Simulation summary

trirutile LiNbWO6 by r2SCAN -> quadrupole coupling size (Nb) 23.6 MHz, highest NQR line (Nb) 3.80 MHz, field gradient Vzz (W) 7.49 ×10²¹ V/m², field gradient's asymmetry (W) 0.57